Calculated properties

Rh(hfac)(CO)2 adsorbed on Rh(111) precovered with 23.5 B per nm², 1.57 nm² cell, hfac: hexafluoroacetylacetonate; RPBE//rev-vdW-DF2 (remark: the same calculation in rev-vdW-DF2 missed its lab check on clean surfaces; the surface itself rearranges; the layer has a lower arrangement that the search missed; the search may have missed a lower arrangement of the layer); ΔE_ads (negative for stable adsorption): -1.24 eV; coverage-induced change in adsorption energy from the clean surface (positive if weaker): -0.84 eV
monoclinic HfO2, complex of substitutional Sc on the Hf site and a Cu interstitial, net spin moment: 0 μB for charge +2, 1 μB for charge +1; DFT-HSE06; charge-state transition level (+1/+2) referenced to the VBM: 0.88 eV; charge-state transition level (+1/+2) under the CBM: 4.84 eV
gas-phase ligand-exchange reaction ScHCl2 + SiH4 → ScH2Cl + SiH3Cl; ωB97X-D3(BJ); length of the reacting Sc–Cl bond in the first reactant: 2.28 angstrom; Mayer bond order of the first reactant's reacting scandium–chlorine bond: 1.05; q_Hirshfeld(Sc) in the first reactant: 0.71 e; R_Si–H (reacting bond in reactant 2): 1.48 angstrom; Mayer bond order in reactant 2 of the Si–H bond involved in the reaction: 0.96; Hirshfeld partial charge on the Si atom of the second reactant: 0.29 e
β-Ga2O3 (C2/m), Be on Ga's site next to Li on Ga's site, charge 0, spin 1/2, on the Ga site with 4 O at a mean 1.84 Å and the Ga site with 4 O at a mean 1.84 Å, about C1 symmetry, nucleus: Ga with 6 O at 1.94 to 2.09 Å, 3.23 Å from the atom with the most spin; r²SCAN on HSE06 geometries (remark: the isotropic part lacks core polarization; in a test radical the isotropic part was over 25% off the all-electron value); A_iso(⁶⁹Ga): -21.8 MHz; anisotropic part (A∥ − a_iso)/2 of the ⁶⁹Ga hyperfine interaction: 0.44 MHz
gaseous NbFCl2, name: dichlorofluoroniobium; binary-encounter-Bethe (BEB) theory on G0W0 levels//ωB97X-D3(BJ) (remark: not checked against measurements); peak total electron-impact ionisation cross-section: 12.8 Å²; electron impact energy at maximum σ_ion: 74 eV
a-InGaZnO4 obtained at a quenching rate of 3 K ps⁻¹, O atom (of a hydroxyl; neighbours Zn at 2.00 Å (which has 3 O), In at 2.08 Å (6 O); H at 0.967 Å; 0.97 Å from the defect) at interstitial H (charge -1; as a hydroxyl; nearest metals Zn at 2.5 Å, In at 2.5 Å, Zn at 2.5 Å, In at 2.6 Å and Zn at 2.6 Å); DFT-r2SCAN (remark: not checked against measurements; a learned potential made the glass; it may ionize in a larger cell; metals trap two of the electrons, and in HSE06 such forms are almost never as stable as charge +1; includes a lasting rearrangement of the glass; without the cell's charged background, about 0.2 eV higher per unit of positive charge; with the core hole its sign may differ); initial-state O 1s core-level shift (CLS) from the mean O binding energy in the defect-free film: 0.03 eV; initial-state O 1s core-level binding energy shift relative to the same atom in the defect-free structure: -0.24 eV
(101) face of α-cristobalite (SiO2) bearing 4.9 single silanols (≡Si–OH) per square nanometre, reaction Zr-O-H* + LaCp3 → Zr-O-La(C5H5)2* + CpH (next cycle's ligand exchange; following O-H* + ZrCl4 → O-ZrCl3* + HCl and then O-ZrCl3* + H2O → O-ZrCl2(OH)* + HCl and then O-ZrCl2(OH)* + H2O → O-ZrCl(OH)2* + HCl and then O-ZrCl(OH)2* + H2O → O-Zr(OH)3* + HCl; the grafted Zr is bonded to one O and one OH of the surface), cell area 1.63 nm²; transition-state theory on r²SCAN+rVV10 (remark: this method missed its lab check on barriers; the products lie above the transition state); log10(k_f/s⁻¹) at 100 °C starting from the adsorbed pre-reaction complex: 5.5; log10(k_f/s⁻¹) at 200 °C starting from the adsorbed pre-reaction complex: 7.1; log10(k_f/s⁻¹) at 300 °C starting from the adsorbed pre-reaction complex: 8.1; log10(k_f/s⁻¹) at 400 °C starting from the adsorbed pre-reaction complex: 8.8
C on Si's site near the interface of SiO2 on the polar faces of 4H-SiC (model 3), 1.6 Å into the 4H-SiC from interface 2, the C face, (000-1), of 4H-SiC against SiO2, at a site bonded to 4 C; DFT-r2SCAN (remark: one site in one model; the same calculation in HSE06 missed its lab check); defect effective U parameter centered on charge state +1: 0.25 eV; defect effective U parameter centered on charge state 0: 3.10 eV
MgF2(110), ligand transfer F* + SOCl2 → Cl* + SOFCl, which hands Cl to a top Mg atom (originally bonded to 5 F), 1.58 nm² cell; HSE06-D3(BJ)//r²SCAN+rVV10 (remark: r2SCAN+rVV10 missed its lab check on barriers; a lower path may exist; the product has a lower form); largest cumulative energy rise from any state to a later one on the reaction and desorption pathway: 2.14 eV
Si(111) surface with each outermost Si atom capped by one H atom, surface Si atom (bonded to H and 2 Si, and to S of the adsorbate; 0.3 Å above the adsorbate-free surface's top heavy atom) beside adsorbed atomic S, coverage = 0.87/nm2; HSE06 ΔSCF on r²SCAN+rVV10 geometries (remark: its lab check passed, but had no case like this; at best metastable, as a reacted form is lower; a bond of the surface opens); E_B(Si 2p3/2) (adsorbate-free surface E_vac = 0, calibrated to one experimental line): 104.51 eV; Si 2p3/2 core-level shift with respect to the substrate line: 0.45 eV
4H-SiC (P63mc), Mo interstitial, 4H polytype, charge +3, spin 3/2, about C3v symmetry, nucleus: Si with 4 C at 1.76 to 2.06 Å and 1 Mo at 2.27 Å, 2.27 Å from the atom with the most spin, mean of 3 alike; r²SCAN on HSE06 geometries (remark: the ground state is unsure; the isotropic part lacks core polarization); Si-29 contact hyperfine constant: 10.9 MHz; ²⁹Si dipolar hyperfine coupling T (A∥ = a_iso + 2T): 0.73 MHz
dissociation step Si3H8(a) → SiH3SiH2(a) + SiH3(a) on the Si-terminated TaSi2(10-12) slab with extra Si preadsorbed at an areal density of 11.8 nm⁻², supercell area of 1.53 nm²; optB88-vdW//rev-vdW-DF2 (remark: the same calculation in rev-vdW-DF2 missed its lab check on clean surfaces' barriers; it binds differently on the clean surface; the clean surface's value is doubtful); difference in gas-referenced transition-state energy between the covered and clean surfaces (covered − clean): 1.25 eV
solid Cr(C12H20N)2 (C12H20N has SMILES CC(C)(C)c1ccc(C(C)(C)C)[n-]1), molecular solid, space group: P-421c, formula units per primitive cell: 4; r²SCAN-D4//rev-vdW-DF2 (remark: the same calculation in rev-vdW-DF2 missed its lab check on differences between like compounds); ΔE_sub (static, no vibrations): 113.8 kJ/mol; estimated sublimation enthalpy ΔH_sub at 298 K (static ΔE_sub − 2RT): 108.8 kJ/mol; DFT-D4 dispersion term in the electronic sublimation energy: 83.9 kJ/mol
3C-SiC (F-43m) with Zn on 3.12% of the Si sites (1.5×10²¹ cm⁻³), periodic array of neutral dopants, at the undoped r2SCAN lattice, site symmetry -43m; DFT-r2SCAN (remark: not checked against measurements); mean nearest-neighbour distance of zinc: 2.039 angstrom; distance of Zn from the ideal lattice position: 0.00 angstrom; M_tot per dopant: 2 Bohr magnetons; mean NN distance d_NN of the replaced atom (undoped host): 1.887 angstrom
SiCl4(ads) → SiCl3(ads) + Cl(ads) on tetragonal WSi2(112) (Si termination, Si precoverage 14.5 nm⁻²), supercell area of 1.24 nm²; optB88-vdW//rev-vdW-DF2 (remark: the same calculation in rev-vdW-DF2 missed its lab check on clean surfaces' barriers; the surface itself rearranges; the search may have missed a lower arrangement of the layer; the saddle is mainly another motion than the bond's breaking); reverse reaction barrier with respect to separately adsorbed products: 2.52 eV
gaseous Fe(cod), name: (1,5-cyclooctadiene)iron; ωB97M-V//ωB97X-D3(BJ) (remark: spin-contaminated); energy change on structural relaxation of the cation after vertical ionization: -0.40 eV
substitutional Zr at a lattice site 1.9 Å below the ferromagnetic Co(0001) surface; RPBE on rescaled rev-vdW-DF2 geometries (remark: the same calculation in rev-vdW-DF2 missed its lab check on pure metals); substitution energy of Zr for Co relative to solid Zr and ferromagnetic bulk Co: 0.24 eV; segregation energy relative to the equivalent site 4.0 Å below the surface (negative if this site is favored): -0.09 eV
ordered ZnSe0.25S0.75 (P-43m), substitutional C on the Se site, atomically ordered alloy; DD-RSH-CAM (remark: a further charge may be stable); lowest thermodynamically stable charge state: -2 e
Ti2N (P42/mnm), substitutional Pd on the Ti site; DFT-r2SCAN; μ(Pd): 0 Bohr magnetons; Ω_rel: 1.2 Å3; nearest Pd–N separation: 2.10 angstrom
Y/Mo-codoped HfO2 in the antipolar Pbca phase, 6.25 cation% Y and 3.12 cation% Mo, unstressed, disorder represented by a single Hf29Y2MoO64 quasirandom cell; r²SCAN+rVV10; effective coordination number around O: 3.4; mean bond distance of O to its bonded neighbours: 2.128 angstrom
glassy Si4O5N2, reaction Si-O + HCl → Si-Cl + H-O of one molecule with one Si-O bond, one representative site, d(Si–O) = 1.61 Å, ∠Si–O–Si = 167°, attacked Si bound to 2 O + 2 N, leaving O to 2 Si; transition-state theory on r²SCAN+rVV10 (remark: not checked against measurements; a learned potential made the glass; the highest of 2 saddles; a higher saddle may lie on the way; no tunnelling or back reaction); decadic logarithm of the kinetic prefactor in s⁻¹ with the zero-point vibrational term at 900 °C: 12.5
hydroxylated Al2O3(0001) of the α phase, with 15.3 bridging OH groups per nm², reaction O-H* + (O)2SiH(NMe2)* → (O)3SiH* + HNMe2 (later ligand exchange; following O-H* + SiH(NMe2)3 → O-SiH(NMe2)2* + HNMe2 and then O-H* + O-SiH(NMe2)2* → (O)2SiH(NMe2)* + HNMe2; the grafted Si is bonded to two O of the surface), cell area 1.37 nm²; transition-state theory on rev-vdW-DF2//r²SCAN+rVV10 (remark: r2SCAN+rVV10 missed its lab check on barriers; a higher saddle may lie on the way); decimal log of the per-second rate constant for surmounting the reaction barrier at 100 °C: 2.7; decimal log of the per-second rate constant for surmounting the reaction barrier at 200 °C: 4.7; decimal log of the per-second rate constant for surmounting the reaction barrier at 300 °C: 6.1; decimal log of the per-second rate constant for surmounting the reaction barrier at 400 °C: 7.0
clean GaAs(110) surface under +1.5% in-plane strain, reaction Ga(CH3)3(g) → Ga(CH3)2* + CH3* (dissociative adsorption; Ga(CH3)2 goes to the As atom and CH3 to the Ga atom) at two bonded surface atoms (bare Ga and bare As), 1.39 nm² supercell; r²SCAN+rVV10; zero-point energy correction to the adsorption energy before reaction: 0.03 eV; ΔZPE of reaction (separated reactants → product): 0.05 eV
substitutional Ni at a site 1.4 Å below the Mo(100) surface; r²SCAN+rVV10 on rescaled rev-vdW-DF2 geometries (remark: the same calculation in rev-vdW-DF2 missed its lab check on pure metals); substitution energy relative to bulk Mo and ferromagnetic bulk Ni: 0.68 eV
LiF(100) surface, ligand transfer F* + BBr3 → Br* + BFBr2, which hands Br to a top Li atom (originally bonded to 5 F), 1.18 nm² supercell; r²SCAN+rVV10 (remark: this method missed its lab check on barriers; a lower path may exist; a more strongly bound state lies off this path; the saddle may be that of another motion); largest cumulative energy rise from any state to a later one on the reaction and desorption pathway: 0.49 eV
pristine GaN(10-10), Ti atom (bonded to 4 Cl, and to 2 N of the surface) of intact adsorbed TiCl4, coverage = 1.01/nm2; PBEsol ΔSCF on r²SCAN+rVV10 geometries (remark: its lab check passed, but had no case like this; partly dissociated, with a bond stretched by over 18%; its calibration, in a metal, may not carry over; less sure, as electrons probably drifted into a level that the hole pulls down; less sure for a transition metal in a compound); E_B(Ti 2p3/2) (adsorbate-free surface E_vac = 0, calibrated to one experimental line): 461.72 eV
the 180° domain wall on (100) in polar orthorhombic (Pca21) Zr0.75Hf0.25O2, with the tetragonal pattern kept and the polar layers shifted by half a cell, cations ordered with one Hf in each 12-atom cell; HSE06 on r²SCAN+rVV10 geometries (remark: not checked against measurements; the cell's two walls may interact); barrier for the whole wall to move one step, with oxygen staying in its cation tetrahedron: 3.5 mJ/m²
a free-standing (-111) film of 6 cation layers cut from monoclinic (P21/c) ZrO2, bare, doped with 1 Nb for Zr and 1 N for O per 44 Å² cell, dopants in the second cation layer; r²SCAN+rVV10 (remark: not checked against measurements); mean Nb ECoN: 6.7; average bond length around niobium: 2.069 angstrom; average Bader charge on the niobium atoms: 2.80 e; mean count of cations coordinating N: 4; average bond length around nitrogen: 2.140 angstrom; average Bader charge on the nitrogen atoms: -1.59 e
a-GaZnO (Ga:Zn = 1:2), Zn atom (with a share of the trapped electrons; neighbours O at 1.96 and 1.96 Å; nearest metal Zn at 2.37 Å; 4.57 Å from the defect) at interstitial H (charge -1; as a hydroxyl; nearest metals Zn at 2.4 Å, Zn at 2.4 Å, Ga at 2.5 Å, Zn at 2.9 Å and Zn at 3.1 Å); HSE06 ΔSCF on r²SCAN geometries (remark: not checked against measurements; a learned potential made the glass; metals trap two of the electrons, and in HSE06 such forms are almost never as stable as charge +1; includes a lasting rearrangement of the glass; without the cell's charged background, about 0.2 eV higher per unit of positive charge); XPS chemical shift ΔE_b of the Zn 2p level relative to its mean in the defect-free film: 0.51 eV
monoclinic ZrO2, complex of substitutional C on the O site and substitutional Ti on the Zr site, q = +2, 3-fold coordinated O site, host O–Zr bond lengths 2.05–2.16 Å; DFT-r2SCAN (remark: such values missed their lab check); initial-state chemical shift of the oxygen 1s binding energy for one atom 1.7 Å from the centre of the defect, referenced to the perfect lattice: 1.75 eV; initial-state chemical shift of the oxygen 1s binding energy for one atom 1.8 Å from the centre of the defect, referenced to the perfect lattice: 1.77 eV; initial-state chemical shift of the oxygen 1s binding energy for one atom 2.3 Å from the centre of the defect, referenced to the perfect lattice: 0.69 eV; initial-state chemical shift of the oxygen 1s binding energy for one atom 2.6 Å from the centre of the defect, referenced to the perfect lattice: 0.53 eV; initial-state chemical shift of the oxygen 1s binding energy for one atom 2.9 Å from the centre of the defect, referenced to the perfect lattice: 0.50 eV; initial-state chemical shift of the oxygen 1s binding energy for one atom 3.1 Å from the centre of the defect, referenced to the perfect lattice: 0.33 eV
S impurity at the Σ9 (114)[1-10] symmetric tilt grain boundary in body-centered cubic W, A = 0.85 nm² per solute; RPBE (remark: only its sign in r2SCAN was checked against measurements); Rice-Wang embrittlement energy per solute atom, signed negative for embrittlers and positive for cohesion enhancers, solute not redistributed after cleavage: -2.01 eV
post-reaction complex for the gas-phase ligand metathesis WBr5 + Al(C2H5)3 → W(C2H5)Br4 + Al(C2H5)2Br, in the doublet electronic state; ωB97M-V//ωB97X-D3(BJ) (remark: not checked against measurements; strong spin-orbit coupling is left out); 298 K enthalpy referenced to the isolated reactants: -172.1 kJ/mol